Computed values

The reaction SiH2* → SiH* + H* (decomposition of an adsorbed fragment; the group's H moves to a surface Si atom that is bonded to its site) bridging neighbouring atoms of two dimers in one row (Si and Ge) on Si(001) 2×1 surface without co-adsorbates (2.36 nm² supercell) was studied in RPBE//r²SCAN+rVV10 (remark: not checked against measurements), where its reaction energy (to the product, at the best site found) equals -0.54 eV. NiCp adsorbed on Al/Ni-terminated NiAl(110) precovered with 2.4 Ni(Cp) per nm² (1.64 nm² cell) was studied in RPBE//rev-vdW-DF2 (remark: the same calculation in rev-vdW-DF2 missed its lab check on clean surfaces), where its formation energy (against Ni(s), CH4(g) and H2(g)) equals 7.81 eV. the aqueous cleavage of the Si-N bond of Si(NHSiH3)2F-NHSiH3 (a cluster model of silicon nitride) by H2F3⁻ (3 further explicit waters, etchant at 1 mol/L, associative path) was studied in LC-ωPBE-D3(BJ)/SMD//B3LYP-D4 (remark: this method missed its lab check), where its Gibbs energy of the third transition state relative to the separated reactants (Si-N breaks, 25 °C) equals 22.4 kJ/mol and its Gibbs energy of the product complex relative to the separated reactants (25 °C) equals -52.9 kJ/mol. Within DD-PBE0 on HSE06 geometries, the Cu_Zr defect in baddeleyite (ZrO2) (charge -2, spin 1/2, about C1 symmetry, nucleus: Zr with 7 O at 1.99 to 2.29 Å, 3.75 Å from the atom with the most spin) (remark: hardly checked against measurements for such a metal; the isotropic part is numerically unsure by about 3 MHz; the isotropic part lacks core polarization) is found to have an isotropic ⁹¹Zr hyperfine coupling a of -4.60 MHz. The reaction Ru(EtCp)2 → C14H17Ru* + H* (by C-H scission; Ru(EtCp)2 = bis(ethylcyclopentadienyl)ruthenium) at a full inhibitor layer of ethanol (bound by EtOH → C2H5O* + ½ H2; 4.7 per nm²), less one molecule per cell, on clean (111) surface of copper (surface cell area 1.48 nm²) was studied in r²SCAN+rVV10 (remark: not checked against measurements; an unconfirmed saddle; the inhibitors move aside, over an unknown barrier), where its transition-state energy (relative to the separated reactants) equals 0.63 eV, its activation barrier (from the adsorbed state) equals 1.40 eV and its shift of the transition-state energy by the inhibitor (inhibited less uninhibited surface, each at its best site) equals 0.67 eV. Within PBEsol (partly with r²SCAN force constants) + T-matrix and Boltzmann transport, the Se_O defect in wurtzite ZnO in P63mc (neutral defects, 1 × 10²⁰ cm⁻³, directionally averaged) (remark: the same calculation in r2SCAN missed its lab check) is found to have a lattice thermal conductivity at 300 K (free paths limited by boundaries to 20 nm) of 8.68 W/(m K), a lattice thermal conductivity at 300 K (free paths limited by boundaries to 100 nm) of 15.1 W/(m K) and a lattice thermal conductivity at 300 K (free paths limited by boundaries to 1000 nm) of 22.2 W/(m K). surface-bound Mo(OH)Cl4 on (001)-oriented, Mo/N-terminated beta-phase Mo2N was studied in r²SCAN+rVV10//rev-vdW-DF2 (remark: the same calculation in rev-vdW-DF2 missed its lab check; may include the slab's own magnetism), where its formation energy (against Mo(s), HCl(g), H2O(g) and H2(g)) equals -8.01 eV. the gas-phase reaction GeCl3(OAc) → GeCl3 + OAc was studied in a collision-limit estimate on PBE0-D3(BJ) (remark: not checked against measurements), where its log10 of an upper bound on the high-pressure rate constant in s⁻¹ (200 °C) equals -17.8, its log10 of an upper bound on the high-pressure rate constant in s⁻¹ (300 °C) equals -11.2 and its log10 of an upper bound on the high-pressure rate constant in s⁻¹ (400 °C) equals -6.6.